DFT results

Task: estimate the r2SCAN meta-GGA result for near-interface regular Al–O bond, a-Al2O3 on a-InGaZnO4 (0.3 Å into the amorphous InGaZnO4 from interface 1, total charge 0, reaction: among the atoms of Al-O + HF, a step that breaks In-O, In-O, In-O, In-O, In-O, O-Al and O-H and forms In-F, In-O, In-O, In-O, In-O, O-Al and O-H) (remark: one path at one site in one model; a more direct path may be much lower; may include a change elsewhere in the stack; not checked against measurements).
Answer: forward barrier 1.80 eV and reverse barrier 1.57 eV

Task: estimate the RPBE result for an As dangling bond with one As, one Ga and one In back-bond near the Al2O3/As-terminated In0.5Ga0.5As(001) interface (1.4 Å into the In0.5Ga0.5As from interface 2, the lower As-terminated (001) face of In0.5Ga0.5As against Al2O3, total charge 0, reaction: As-H → bare As + H on a nearby anion) (remark: one path at one site in one model; not checked against measurements).
Answer: forward barrier 0.56 eV, reverse barrier 0.10 eV and reaction energy (final less initial state) 0.47 eV

Task: estimate the r2SCAN meta-GGA result for V_O near the a-Hf0.5Zr0.5O2/a-SiO2 interface (1.2 Å into the amorphous Hf0.5Zr0.5O2 from interface 1, total charge +1, reaction: H in the O vacancy → the vacancy + H on a nearby anion) (remark: one path at one site in one model; not checked against measurements).
Answer: forward barrier 3.00 eV, reverse barrier 0.55 eV and reaction energy (final less initial state) 2.45 eV

Task: estimate the HSE06 hybrid DFT result for an N dangling bond (backed by two Si) near the interface of Si3N4 on Si(001) (1.6 Å into the amorphous Si3N4 from interface 2, total charge 0, reaction: N• + H2 → N-H + H) (remark: one path at one site in one model; the bonds that change differ from those named; the released atom ends up bonded, not free; a carrier stays in the bands, so the reacting atoms have another charge; not checked against measurements).
Answer: forward barrier 0.26 eV, reverse barrier 0.59 eV and reaction energy (final less initial state) -0.33 eV

Q: What does r2SCAN meta-GGA give for V_O near the a-SiO2/a-InGaZnO4 interface (0.1 Å into the amorphous SiO2 from interface 2, total charge +1, reaction: H in the O vacancy → the vacancy + H on a nearby anion) (remark: one path at one site in one model; not checked against measurements)?
A: The forward barrier is 1.76 eV, the reverse barrier is 1.38 eV and the reaction energy (final less initial state) is 0.38 eV.

Q: What does HSE06 hybrid DFT give for an N dangling bond bonded to two Si, close to the interface of Si3N4 on polar GaN faces (2.7 Å into the amorphous Si3N4 from interface 1, the Ga face, (0001), of GaN against Si3N4, total charge 0, reaction: N-H + H′2 → N-H′ + HH′) (remark: one path at one site in one model; the bonds that change differ from those named; an end point may not be fully relaxed; more than one step, with one saddle converged; the path dips below its start; not checked against measurements)?
A: The forward barrier is 0.26 eV.

Q: What does RPBE give for a Ge dangling bond backed by two Si and one Ge near the interface of SiO2 on relaxed Si0.5Ge0.5(001) (0.9 Å into the Si0.5Ge0.5 from interface 1, total charge 0, reaction: Ge• + HF → Ge-F + H) (remark: one path at one site in one model; the released atom ends up bonded, not free; not checked against measurements)?
A: The forward barrier is 1.15 eV.

Task: estimate the HISS result for V_O near the a-HfO2/a-InGaZnO4 interface (2.6 Å into the amorphous InGaZnO4 from interface 2, total charge 0, reaction: the O vacancy + H2 → 2 H on its cations) (remark: one path at one site in one model; not checked against measurements).
Answer: forward barrier 0.62 eV, reverse barrier 1.36 eV and reaction energy (final less initial state) -0.74 eV

Q: What does HSE06 hybrid DFT give for a Si dangling bond (backed by three Si, a centre of the Pb family) near the interface of Si4O5N2/Si(001) (0.9 Å into the Si from interface 1, total charge 0, reaction: Si-H → bare Si + H in a nearby bond) (remark: one path at one site in one model; this method missed its lab check)?
A: The forward barrier is 2.55 eV, the reverse barrier is 0.55 eV and the reaction energy (final less initial state) is 2.01 eV.

Q: What does r²SCAN+rVV10 give for three-coordinated Si defect (2 × Si, 1 × O neighbors) near the interface of Si(001) with a SiO2/HfO2 stack, SiO2 next to the Si (0.5 Å into the Si from interface 4, the lower (001) face of Si against SiO2, total charge 0, reaction: Si-H + H2O → Si-OH + H2) (remark: one path at one site in one model; more than one step, with one saddle converged; not checked against measurements)?
A: The forward barrier is 2.43 eV.

Q: What does HSE06 hybrid DFT give for V_O near the a-HfO2/a-InGa3Zn2O8 interface (2.6 Å into the amorphous InGa3Zn2O8 from interface 2, total charge 0, reaction: the O vacancy + H2 → 2 H on its cations) (remark: one path at one site in one model; the H2 is bound to the site; not checked against measurements)?
A: The forward barrier is 0.42 eV, the reverse barrier is 1.20 eV and the reaction energy (final less initial state) is -0.78 eV.

Task: estimate the r2SCAN meta-GGA result for an undercoordinated As with one dangling bond, two bonds to Ga and one to Al near the interface of Al2O3-capped, As-terminated GaAs(001) (1.0 Å into the GaAs from interface 2, the lower As-terminated (001) face of GaAs against Al2O3, total charge 0, reaction: As• + H2O → As-OH + H) (remark: one path at one site in one model; the released atom ends up bonded, not free; an end point may not be fully relaxed; more than one step, with one saddle converged; the path dips below its start; the reactants have a lower arrangement; not checked against measurements).
Answer: forward barrier 1.08 eV